DFT results

When CdSiAs2 [P3m1] (on the lattice of PbSiAs2) is calculated with RPBE, the N(E) within ~0.2 eV of E_F is 0.313 states/eV per atom and the average v_F is 2.771 10⁵ m/s.

When Hf2Pb3C3Sn2 [R3m] (at the lattice parameters of Ge2Pb3C3Sn2) is calculated with LDA, the N(E) within ~0.2 eV of E_F is 0.557 states/eV per atom.

When W3MoIr2Cu2 [Pm] (+3% biaxial strain in the (010) plane) is calculated with GGA-PBEsol, the N(E) within ~0.2 eV of E_F is 0.784 states/eV per atom, the energy relative to the unstrained structure is 39.82 meV atom⁻¹ and the average in-plane normal stress (+ tensile, − compressive) is 13.82 GPa.

We ran LDA on RuWO5 [I4mm] and found that its N(E) within ~0.2 eV of E_F is 0.729 states/eV per atom and its maximum atom-resolved spin moment is 0.001 Bohr magnetons.